Simulation summary

PBEsol run on α-BeO, nitrogen on the oxygen site, neutral, 1 unpaired electron finished: nitrogen–beryllium distance for the 3 closest beryllium neighbors = 1.64 Å, spring constant along the N–Be axis for each of the 3 nearest Be atoms = 9.2 eV/Å², d(N–Be) for the 4th nearest Be atom = 1.87 Å, k_stretch(N–Be) for the 4th nearest Be = 1.0 eV/Å²